[DFT (LDA)] galena (PbS), (110)-oriented surface, 8.5 Å thick: ionization energy = 4.76 eV [lab value: PbS (Fm-3m): ionisation energy 5 eV (photoemission threshold)]
[DFT-PBEsol] FeNi (space group No. 166), (101̄0)-oriented surface, 3.6 Å thick: work function Φ = 4.69 eV